Computed values

Task: estimate the DFT (PBEsol) result for In3PAs2 (Imm2, orthorhombic) (remark: without LO-TO splitting).
Answer: top zone-centre optical mode 306 1/cm

Task: estimate the HISS+SOC result for RhKSe2 (P-3m1, trigonal).
Answer: average electron effective mass 0.36 m_0